Formula & Space group & Theory & Theoretical energy band gap [eV] & lab value \\
\hline
zinc-blende aluminium arsenide & F$\bar{4}$3m & HSE06 hybrid DFT & 2.18 & band gap 2.2 eV (0 K) \\